Calculated properties

Compound, Symmetry, System, Method, Remark, Smallest-magnitude principal value of the ⁶⁹Ga hyperfine tensor [MHz], ⁶⁹Ga principal hyperfine coupling constant (second largest in magnitude) [MHz], Largest-magnitude principal value of the ⁶⁹Ga hyperfine tensor [MHz]
wurtzite GaN, P63mc, "Ir on Ga's site, charge +1, spin 1/2, about Cs symmetry, nucleus: Ga with 4 N at 1.93 to 1.94 Å, 3.26 Å from the atom with the most spin, mean of 2 alike", DFT-HSE06, the isotropic part lacks core polarization, 16.5, 19.1, 28.8
β-Ga2O3, "C2/m, no. 12", "beryllium at the gallium position (Be_Ga), charge +1, spin 1, on the Ga site with 4 O at a mean 1.84 Å, about C1 symmetry, nucleus: Ga with 6 O at 1.91 to 2.13 Å, 4.25 Å from the atom with the most spin", DFT-HSE06, "a lower, rearranged state exists; the isotropic part lacks core polarization", -15.7, -15.9, -16.3
ZnGaInO4, "P2/m, no. 10", "vacancy–vacancy complex (V_O–V_O), Ga and Zn ordered in rows, charge +1, spin 1/2, on the O site with 3 In and 1 Zn at a mean 2.12 Å and the O site with 3 In and 1 Zn at a mean 2.12 Å, about C2h symmetry, nucleus: Ga with 5 O at 1.88 to 2.15 Å, 3.62 Å from the atom with the most spin, mean of 4 alike", DFT-HSE06, this charge is never the stable one; the isotropic part lacks core polarization, 14.9, 15.1, 15.5
zinc-blende GaAs, -, "titanium interstitial (Ti_i), charge +1, spin 3/2, about Td symmetry, nucleus: Ga with 4 As at 2.45 to 2.46 Å, 4.71 Å from the atom with the most spin, mean of 12 alike", DFT-HSE06, the isotropic part lacks core polarization, 7.42, 7.62, 8.50